- trigonal SnSi4C5 (P3m1): AK13 hole eff. mass (directional harmonic avg.) 0.671 m_0
- tetragonal Ba2ScNaO4 (P4/mmm): SCAN+rVV10 hole eff. mass (directional harmonic avg.) 0.868 m_0
- monoclinic Li2ThGeSe2S2 (P2/m): TASK hole eff. mass (directional harmonic avg.) 0.371 m_0
- LaHCl2 (R3m): rVV10 (remark: doubtful) hole eff. mass (directional harmonic avg.) 1.799 m_0
- Cu2InScSe3S (P1): DFT (r2SCAN) (remark: doubtful) hole eff. mass (directional harmonic avg.) 1.892 m_0
- MgZnSe2 (I-42d): DFT (PBEsol) hole eff. mass (directional harmonic avg.) 0.350 m_0, polycrystalline shear modulus in the Voigt-Reuss-Hill approximation 20.04 GPa, VRH Young's modulus 53.72 GPa, total energy with respect to the P-4m2 structure -5.24 meV atom⁻¹, Poisson's ratio νH in the Hill approximation 0.341
- rhombohedral TaS2H (R3m): MS-PBEl hole eff. mass (directional harmonic avg.) 0.914 m_0
- Cd2Hg3Te5 (I-4m2): HLE16 hole eff. mass (directional harmonic avg.) 0.120 m_0